VO2F (space group Cmcm) by r2SCAN+rVV10 (remark: without LO-TO splitting) → top optical phonon 1123 cm-1
Cs3Au3As2 (space group R-3m) by r2SCAN+rVV10 (remark: without LO-TO splitting) → top optical phonon 219 cm-1
NaCuSe (space group P6_3/mmc) by HSE06+D3 (remark: without LO-TO splitting) → top optical phonon 232 cm-1
GdLuO3 (space group R3c) by GGA-PBEsol (remark: without LO-TO splitting) → top optical phonon 599 cm-1
PbVF7 (space group Pm) by r2SCAN+U (remark: without LO-TO splitting) → top optical phonon 715 cm-1
CsLuBiF7 (space group Cmcm) by HSE (remark: without LO-TO splitting) → top optical phonon 515 cm-1
GaBr3 (space group I222) by r2SCAN+D4 (remark: without LO-TO splitting) → top optical phonon 345 cm-1
K2Sc2GeSe5 (space group R3m) by r2SCAN+rVV10 (remark: without LO-TO splitting) → top optical phonon 298 cm-1
C5H7S2Cl (space group P21/m) by r2SCAN+D4 (remark: without LO-TO splitting) → top optical phonon 3178 cm-1
Li4BaTe3 (space group P4/mmm) by r²SCAN (remark: without LO-TO splitting) → top optical phonon 387 cm-1
α-NaAlO2 (space group R-3m) by r²SCAN (remark: without LO-TO splitting) → top optical phonon 682 cm-1
Mg3O(CN2)2 (space group P-3m1) by r²SCAN (remark: without LO-TO splitting) → top optical phonon 2310 cm-1